Computed values

rVV10 gives ordered BiPTe2I1.5Br0.5 (Cm) an incompressibility of 23 GPa.
LAK gives AgRuMo (I4mm) a density of states within about 0.2 eV of the Fermi energy of 0.797 states/eV per atom and an avg. Fermi velocity v_F of 3.940 10⁵ m/s.
LDA predicts that Si3GeSn2 (I-4m2) ((001) biaxial strain, ε = +3%) has a V/N of 25.2 Å³/atom.
SCAN predicts that CuRh2MgB (P4/mmm) (at the lattice parameters of MgRh2PtB) has a density of states within about 0.2 eV of the Fermi energy of 0.176 states/eV per atom.